* lead hafnium titanium oxide (Pb$_{2}$HfTiO$_{6}$) (Fm-3m): DFT (LDA) (remark: doubtful: it includes the strain energy of another functional's geometry) heat of formation -2.80 eV/atom
* yttrium tantalum niobium oxide (Y$_{2}$TaNbO$_{8}$) (C2): DFT-PBE (remark: doubtful: it includes the strain energy of another functional's geometry) heat of formation -3.24 eV/atom
* molybdenum niobium nitride (MoNbN) (P3m1): PET-OMat-S (machine-learned potential) heat of formation -0.47 eV/atom
* copper selenide (CuSe) (P6$_{3}$mc): PET-MAD-S 1.6 (machine-learned potential) heat of formation -0.18 eV/atom; vs measured: CuSe (α, P63/mmc): formation enthalpy = -39.5 kJ/mol, or -0.205 eV/atom (298.15 K, direct synthesis calorimetry)
* ordered Sn$_{0.5}$Si$_{0.5}$O$_{2}$ (P2$_{1}$2$_{1}$2): PBEsol+D3 (remark: doubtful: it includes the strain energy of another functional's geometry) heat of formation -2.17 eV/atom
* indium aluminum arsenide (In$_{6}$AlAs$_{7}$) (I-4m2): PET-OMAD-S (machine-learned potential) heat of formation -0.22 eV/atom
* MoSSe (P-6m2): DFT (LDA) (remark: doubtful: it includes the strain energy of another functional's geometry) heat of formation -0.90 eV/atom
* tantalum boride (Ta$_{2}$B) (I4/mcm): DFT (r2SCAN) heat of formation -0.57 eV/atom
* lanthanum scandium oxide (LaScO$_{3}$) (R3c): MACE-MPA-0 (machine-learned potential) heat of formation -3.67 eV/atom
* TaNb4N5 (Amm2): TPSS (remark: doubtful: it includes the strain energy of another functional's geometry) heat of formation -1.23 eV/atom
* Li-Ni-Sn compound Li$_{2}$NiSn$_{2}$ (I4$_{1}$/amd): DFT-PBE heat of formation -0.34 eV/atom
* Nb2TiVO8 (Pmmm): DFT-PBE heat of formation -2.64 eV/atom
* tin titanium carbide (SnTiC$_{2}$) (R-3m): SevenNet-l3i5 (machine-learned potential) heat of formation 0.35 eV/atom
* In$_{2}$NP (P3m1): DFT-PBEsol heat of formation 0.07 eV/atom
* platinum carbide (Pt$_{4}$C) (Pm-3m): PET-OMat-S (machine-learned potential) heat of formation 0.44 eV/atom
* HfTiWN3 (P3m1): RPBE heat of formation -1.12 eV/atom